DFT results

formula  symmetry  case  theory  remark  result  experiment
trigonal FeI2  P-3m1  two-dimensional structure, 3 layers  r2SCAN  -  work function 5.07 eV  -
rhombohedral Al2NbRu4Ti  R-3m  neutral aluminum-site vacancy, 32-atom cell, from the pure elements  PBEsol  -  formation energy 5.28 eV  -
orthorhombic Al3CuPtTi  Amm2  -  MS2  -  density of states within about 0.4 eV of the Fermi level 0.474 states/eV per atom  -
hexagonal STeW  P-6m2  neutral sulfur-site vacancy, under -1.2% of biaxial strain in the (0001) plane, 24-atom cell  PBE+D3(BJ)  doubtful  net spin moment of the cell 0.287 μB; largest spin moment on one atom 0.076 μB  -
tetragonal Fe2MoTi  P4/mmm  (1 1 0) surface, 4.2 Å film  PET-OMat-S (machine-learned potential)  -  surface energy 2.31 J/m2  -
Ga3PAsSb  P3m1  (11-20) surface, 8.0 Å film  r2SCAN  doubtful: it includes the strain energy of another functional's geometry  surface energy 0.59 J/m2  -
orthorhombic ordered Ga0.2Al0.8Sb  Imm2  (1 0 0) surface, 4.3 Å film  r2SCAN  -  ionization energy 5.32 eV  -
quartz-type GeO2  -  (0001) surface, 7.6 Å film  PBE0@PBE  -  computed band gap 5.41 eV  bulk GeO2 (hexagonal, quartz type, P3121): band gap 6.6 eV